DFT results

| Formula | Space group | System | Functional | Remark | Formation energy [eV per atom] | lab value |
|---|---|---|---|---|---|---|
| Cr2AlC MAX phase | P6_3/mmc, No. 194 | - | DFT (PBEsol) | - | -0.23 | - |
| InGaAsSb | Pm, No. 6 | - | PET-MAD-S 1.6 (machine-learned potential) | - | -0.28 | - |
| AgBiSe2 | I4_1/amd, No. 141 | - | r²SCAN+rVV10 | doubtful: it includes the strain energy of another functional's geometry | -0.28 | AgBiSe2 (P-3m1): formation enthalpy -94.1 kJ/mol (298 K, EMF) |
| AuAg2Sn | P3m1 | - | PET-OMat-S (machine-learned potential) | - | 0.03 | - |
| Ca3SSe2 | P-6m2, No. 187 | ordered P-6m2 structure with 19% unlike-atom pairs | RPBE | doubtful: it includes the strain energy of another functional's geometry | -1.92 | - |
| CuSbTe2 | R-3m | - | DFT (PBEsol) | - | -0.01 | - |
| GaAl2As3 | Cm | Cm order with 39% unlike pairs | r²SCAN+D3(BJ) | doubtful: it includes the strain energy of another functional's geometry | -0.55 | - |
| MgCuO2 | P3m1, No. 156 | ordered P3m1 structure with 38% unlike-atom pairs | DFT (PBEsol) | - | -1.62 | - |
| Pd3Ni3Sn2 | Pmm2, No. 25 | - | SCAN | doubtful: it includes the strain energy of another functional's geometry | -0.25 | - |
| InGa5N6 | Cm, No. 8 | - | SCAN | doubtful: it includes the strain energy of another functional's geometry | -0.45 | - |
| La3Ir2 | R-3, No. 148 | - | DFT (PBEsol) | - | -0.62 | - |
| Ba4Se3O | Pm-3m | - | DFT (PBEsol) | - | -1.97 | - |
| SnSiO3 | Pm-3m, No. 221 | - | DFT (PBE) | - | -1.72 | - |
| Sr2TiRuO6 | P4/mcc | - | DFT (PBE) | - | -2.50 | - |
| HfTiV2O8 | Imm2 | - | r²SCAN+D3(BJ)-ATM | - | -3.05 | - |
| TaVWC3 | Imm2, No. 44 | - | DFT (PBE) | - | -0.31 | - |
| VW4Ge3Si7 | Cm | - | PET-OMat-S (machine-learned potential) | - | -0.22 | - |
| CuPdAgIn | F-43m, No. 216 | - | MACE-MPA-0 (machine-learned potential) | - | -0.17 | - |
| ScSi2TaO8 | I-4, No. 82 | - | DFT-LDA | doubtful: it includes the strain energy of another functional's geometry | -3.50 | - |
| Cu3Zn5O8 | Amm2, No. 38 | - | MACE-MPA-0 (machine-learned potential) | - | -1.16 | - |
| MgHfO3 | Pnma, No. 62 | - | MACE-MPA-0 (machine-learned potential) | - | -3.28 | - |
| NbMo | Cmmm | - | PW91 | - | -0.07 | - |
| HfTaCSi | R3m, No. 160 | - | revTPSS | - | -0.65 | - |
| MnFe4Ni11 | Cm, No. 8 | - | MACE-MPA-0 (machine-learned potential) | - | -0.06 | - |